First-principles data

crystal  space group  functional  remark  ionization potential [eV]
Ag2BaGeS4(001) surface  I-42m  DFT (r2SCAN)  -  5.3
InSmS3(100) surface  Pnma  DFT (r2SCAN)  4f levels left out  6.2